{"formula": "C2 adsorbed on Mo(110) with an O precoverage of 10.7 nm⁻²", "case": "supercell area of 1.12 nm²", "xc": "rev-vdW-DF2", "remark": "the layer rearranges into a higher form than its reference, and a lower one may exist; the layer has a lower arrangement that the search missed", "shortest bond from adsorbate C to surface Mo [Å]": 2.05, "C-C bond length within the adsorbate [Å]": 1.33}